Computed values

## zircon-type HfSiO$_{4}$, Ti-vacancy pair ($\mathrm{Ti_{Hf}}$–$\mathrm{Va_{O}}$), charge +2, atom: Hf with 7 O at 2.06 to 2.35 Å, 2.4 Å from the defect
r²SCAN ΔSCF results
remark: such values missed their lab check, which had only other elements; the frozen core may make Hf's shifts 10 to 20% too large
E$_{B}$(Hf 4f) − E$_{B}$(Hf 4f, perfect crystal): 0.74 eV
initial-state contribution to the Hf 4f core-level shift relative to the perfect crystal: 0.71 eV
ΔE$_{B}$(Hf 4f) due to final-state effects (vs. the pristine host): 0.03 eV